Calculated properties

crystal	case	theory	Hirshfeld charge on the Mo atom [e]	Hirshfeld charge on each O atom [e]	Hirshfeld charge on the amido ligand [e]	Hirshfeld charge on the N,N'-diisopropylacetamidinato ligand [e]	Hirshfeld spin population on the Mo atom	Hirshfeld spin population on each O atom
gaseous MoO2(NH2)(iPr-amd)⁺	doublet, cation of: amido(N,N'-diisopropylacetamidinato)dioxomolybdenum	ωB97X-D3(BJ)	0.94	-0.31	-0.03	0.71	0.00	0.01